DFT results

formula  system  method  remark  C_Q(⁷¹Ga) [MHz]
a-InGaO (In:Ga = 3:1)  Ga atom (bonded to 4 O; 2.95 Å from the defect) at interstitial H (charge +1; as a hydroxyl; nearest metals Ga at 2.5 Å, In at 2.7 Å, Ga at 2.9 Å, Ga at 3.2 Å and In at 3.2 Å)  LAK on r²SCAN geometries  such values missed their lab check; a learned potential made the glass  20.3